{"formula": "Sr3CuZn3", "sg": "C2/m, #12", "case": "(20-1) slab", "xc": "r²SCAN", "adsorption energy of whole CH4 in r2SCAN [eV]": -0.10}
{"formula": "Zr4Zn2O", "sg": "C2/m", "case": "(31-1) surface", "xc": "r²SCAN", "adsorption energy of whole CH4 in r2SCAN [eV]": -0.23}
{"formula": "orthorhombic InS", "case": "(101) slab", "xc": "r²SCAN", "adsorption energy of whole CH4 in r2SCAN [eV]": -0.07}
{"formula": "Sc2MgSi2", "sg": "P4/mbm, #127", "case": "(201) slab", "xc": "r²SCAN", "adsorption energy of whole CH4 in r2SCAN [eV]": -0.19}
{"formula": "Ba2MgTe3", "sg": "Pnma", "case": "(101) surface", "xc": "r²SCAN", "adsorption energy of whole CH4 in r2SCAN [eV]": -0.16}
{"formula": "MgPd4Ag", "sg": "Cmmm, #65", "case": "(131) slab", "xc": "r²SCAN", "adsorption energy of whole CH4 in r2SCAN [eV]": -0.10}
{"formula": "Be4Te3Se", "sg": "P-4m2", "case": "(114) surface", "xc": "r²SCAN", "adsorption energy of whole CH4 in r2SCAN [eV]": -0.07}
{"formula": "Ca3AlAs3", "sg": "Pnma, #62", "case": "(100) slab", "xc": "r²SCAN", "adsorption energy of whole CH4 in r2SCAN [eV]": -0.17}
{"formula": "Ca2Zn17", "sg": "R-3m, #166", "case": "(10-11) slab", "xc": "r²SCAN", "adsorption energy of whole CH4 in r2SCAN [eV]": -0.21}
{"formula": "Heusler Pd2HfAl", "sg": "Fm-3m, #225", "case": "(110) slab", "xc": "r²SCAN", "adsorption energy of whole CH4 in r2SCAN [eV]": -0.35}
{"formula": "MgPt4Cu", "sg": "Cmmm, #65", "case": "(010) slab", "xc": "r²SCAN", "adsorption energy of whole CH4 in r2SCAN [eV]": -0.09}
{"formula": "Sc4Ge3", "sg": "I-43d, #220", "case": "(100) slab", "xc": "r²SCAN", "adsorption energy of whole CH4 in r2SCAN [eV]": -0.41}
{"formula": "CaTi3N4", "sg": "I4/mmm, #139", "case": "(100) slab", "xc": "r²SCAN", "adsorption energy of whole CH4 in r2SCAN [eV]": -0.14}
{"formula": "Mg2CuZn", "sg": "Fm-3m, #225", "case": "(110) slab", "xc": "r²SCAN", "adsorption energy of whole CH4 in r2SCAN [eV]": -0.13}
{"formula": "La2Sc2O5", "sg": "Imma, #74", "case": "(010) slab", "xc": "r²SCAN", "adsorption energy of whole CH4 in r2SCAN [eV]": -0.22}
{"formula": "SrCu4Sn2", "sg": "I4/mcm, #140", "case": "(100) slab", "xc": "r²SCAN", "adsorption energy of whole CH4 in r2SCAN [eV]": -0.20}
{"formula": "HfGaGe", "sg": "Cmcm", "case": "(131) surface", "xc": "r²SCAN", "adsorption energy of whole CH4 in r2SCAN [eV]": -0.22}
{"formula": "YCuAl2", "sg": "R-3m, #166", "case": "(01-12) slab", "xc": "r²SCAN", "adsorption energy of whole CH4 in r2SCAN [eV]": -0.33}
{"formula": "NaTiSi2O6", "sg": "C2/c, #15", "case": "(110) slab", "xc": "r²SCAN", "adsorption energy of whole CH4 in r2SCAN [eV]": -0.15}
{"formula": "BaMg8Zn4", "sg": "I4/mmm, #139", "case": "(110) slab", "xc": "r²SCAN", "adsorption energy of whole CH4 in r2SCAN [eV]": -0.14}
{"formula": "SrTa2Ir2", "sg": "I4/mmm, #139", "case": "(001) slab", "xc": "r²SCAN", "adsorption energy of whole CH4 in r2SCAN [eV]": -0.12}
{"formula": "Ta5Ni8", "sg": "R-3m, #166", "case": "(0001) slab", "xc": "r²SCAN", "adsorption energy of whole CH4 in r2SCAN [eV]": -0.26}
{"formula": "A15 Nb3Te", "case": "(110) slab", "xc": "r²SCAN", "adsorption energy of whole CH4 in r2SCAN [eV]": -0.23}
{"formula": "rutile TiO2", "case": "(100) slab", "xc": "r²SCAN", "adsorption energy of whole CH4 in r2SCAN [eV]": -0.08}